Task: estimate the r2SCAN molecular dynamics result for one impact of a neutral 50 eV Ar atom on clean Ru(0001) surface (normally incident on a substrate at 0 K, aimed 0.1 Å off the center of the widest hollow among the outermost atoms, along a line 1.46 and 1.58 Å from two top-layer ruthenium atoms, depths from the outermost substrate atom, negative on the vacuum side) (remark: one trajectory, not a mean).
Answer: projectile depth after 28.8 fs -0.01 Å, projectile depth after 38.7 fs 0.68 Å, projectile depth after 59.6 fs 0.10 Å, projectile depth after 87.7 fs -1.21 Å, projectile depth after 114 fs -2.51 Å and projectile depth after 140.1 fs -3.81 Å

Q: What does r2SCAN molecular dynamics give for one impact of a neutral 50 eV Ar atom on α-quartz SiO2(0001) with 9.7 geminal silanols per nm² after substituting Cl for 6.3 OH per nm² (normally incident, aim offset 0.1 Å from the highest Si atom, line passing Cl (2.7 Å above the top) at 1.97 Å and H (1.7 Å above the top) at 1.32 Å, slab 0 K, depth origin at the host's highest atom, increasing downward, negative above) (remark: one trajectory, not a mean)?
A: The projectile depth after 0.8 fs is -5.85 Å, the projectile depth after 5 fs is -5.20 Å, the projectile depth after 9.2 fs is -4.55 Å, the projectile depth after 13.4 fs is -3.90 Å, the projectile depth after 17.7 fs is -3.25 Å and the projectile depth after 22.1 fs is -2.61 Å.